DFT results

the gas-phase reaction ZnCl(OiPr) → ZnHCl + Me2CO was studied in transition-state theory on r2SCAN-D4//PBE0-D3(BJ) (remark: not checked against measurements), where its log10 of the high-pressure-limit rate constant in s⁻¹ at 200 °C equals -0.5, its log10 of the high-pressure-limit rate constant in s⁻¹ at 300 °C equals 1.9 and its log10 of the high-pressure-limit rate constant in s⁻¹ at 400 °C equals 3.6.

the gas-phase reaction MoO(OiPr)4 → Mo(O)H(OiPr)3 + Me2CO was studied in transition-state theory on PBE0-D3(BJ)//ωB97M-V (remark: not checked against measurements), where its log10 of the high-pressure-limit rate constant in s⁻¹ at 200 °C equals -5.6, its log10 of the high-pressure-limit rate constant in s⁻¹ at 300 °C equals -2.3 and its log10 of the high-pressure-limit rate constant in s⁻¹ at 400 °C equals 0.1.